First-principles data

Task: estimate the HSE06 result for GdScO2 (space group R-3m) (at 12 GPa).
Answer: lowest zone-center optical phonon frequency (negative if imaginary) 135.1 cm⁻¹

Q: What does PBEsol give for CdCaSi2N4 (space group I-4)?
A: The lowest zone-center optical phonon frequency (negative if imaginary) is 136.7 cm⁻¹, the average electronic part of the relative permittivity is 5.571, the mean long-wavelength refractive index is 2.360 and the birefringence n∥ − n⊥ relative to the optic axis is -0.053.